{"formula": "C21H12ClN3O", "sg": "No. 2", "xc": "HSE", "theoretical least direct gap [eV]": 3.10, "theoretical band gap with spin-orbit coupling [eV]": 3.06}